Calculated properties

compound; system; functional; remark; log10 of the ratio of the uptake rate on Ru(0001) to that on ZnO at 150 °C
bare Ru(0001) versus hydroxylated wurtzite ZnO(0001), with 5.6 bridging OH per nm²; initial uptake of bis(ethylcyclopentadienyl)ruthenium with no inhibitor, gas-phase precursor at a pressure of 10 Pa; transition-state theory on r²SCAN+rVV10 (no better than guessing on published processes); "this method missed its lab check on sticking probabilities; first steps on ideal surfaces, not a film's selectivity; this approach missed its lab check on selectivity; uptake on Ru(0001) may be too high; uptake on ZnO may be too high"; 10.4